Calculated properties

Within DFT (LDA), a neutral niobium antisite on the tantalum site (Nb_Ta) in cubic TiTaNbIr [F-43m] (32 atoms/cell) is found to have a density of states within about 0.4 eV of the Fermi level of 0.781 states/eV per atom.

Within DFT-PBEsol, hexagonal Fe [P6/mmm] (remark: doubtful) is found to have a density of states within about 0.4 eV of the Fermi level of 1.211 states/eV per atom, a spin polarisation near the Fermi level of 22.21 % and a largest spin moment on one atom of 1.312 μB. When Fe (fcc, Fm-3m) is measured, the ordered moment is 0.7 μB (for Fe, metastable fcc phase).

A titanium-for-zirconium substitution (Ti_Zr) (site 3 of 5) in tetragonal Zr12PdIn3 [P4/mmm] (4.17% Ti-doped) was studied in r²SCAN+SOC (remark: doubtful: the cells may differ in a second way, such as a distortion that only some of them made, so their differences needn't come from the stated change), where its density of states within about 0.4 eV of the Fermi level equals 0.959 states/eV per atom.

2H-NbSe2 was studied in DFT-r2SCAN, where its density of states within about 0.4 eV of the Fermi level equals 0.709 states/eV per atom.

monoclinic TiTaO4 [P2/c] was studied in DFT-PBEsol, where its density of states within about 0.4 eV of the Fermi level equals 0.449 states/eV per atom, its spin polarisation near the Fermi level equals 56.50 % and its largest spin moment on one atom equals 0.618 μB.

Within mBEEF, a sulfur-for-oxygen substitution (S_O) (site 1 of 4) in orthorhombic Nb2TiVO8 [Imm2] (substituted fraction x = 1/24) is found to have a density of states within about 0.4 eV of the Fermi level of 0.260 states/eV per atom, a spin polarisation near the Fermi level of 73.05 %, a net spin moment of the cell of 9 μB and a largest spin moment on one atom of 2.281 μB.

trigonal Fe6Co5Pd [P-3m1] was studied in DFT-PBEsol, where its density of states within about 0.4 eV of the Fermi level equals 0.903 states/eV per atom, its spin polarisation near the Fermi level equals -66.13 % and its largest spin moment on one atom equals 2.799 μB.

SrAu4ZnIn [I-4m2] was studied in r²SCAN+D4, where its density of states within about 0.4 eV of the Fermi level equals 0.310 states/eV per atom.

Within DFT-HSE06, the neutral copper vacancy (V_Cu) in cubic TiRhCuAl [F-43m] (32 atoms/cell) is found to have a density of states within about 0.4 eV of the Fermi level of 0.583 states/eV per atom.

The neutral tantalum vacancy (V_Ta) (next to 4 Al and 8 Ta) in tetragonal Ta2Al [I41/amd] (24 atoms/cell) was studied in HSEsol, where its density of states within about 0.4 eV of the Fermi level equals 0.440 states/eV per atom.

Within AM05, a tantalum-for-zirconium substitution (Ta_Zr) in FeB-type ZrGe (substituted fraction x = 1/16) (remark: doubtful: the average over energy may be far from the value at the Fermi level itself, and can even change the other way) is found to have a density of states within about 0.4 eV of the Fermi level of 0.332 states/eV per atom.

rhombohedral ScBiRu2O6 [R3] was studied in DFT (LDA) (remark: doubtful: the average over energy may be far from the value at the Fermi level itself, and can even change the other way), where its density of states within about 0.4 eV of the Fermi level equals 0.667 states/eV per atom.

Within SOGGA11, Nb3Au [Pm-3n] is found to have a density of states within about 0.4 eV of the Fermi level of 1.172 states/eV per atom.

A neutral Ir-on-Si antisite in BaIrRhSi2 [I-4m2] (25-atom cell) was studied in DFT-PBEsol, where its density of states within about 0.4 eV of the Fermi level equals 0.436 states/eV per atom.

Within mBEEF, orthorhombic Ag2HgSnSe2Te2 [Fmm2] is found to have a density of states within about 0.4 eV of the Fermi level of 0.127 states/eV per atom.

In substituting for Mo in MoN [P3m1] (1 in 18) was studied in r²SCAN-L, where its density of states within about 0.4 eV of the Fermi level equals 0.567 states/eV per atom.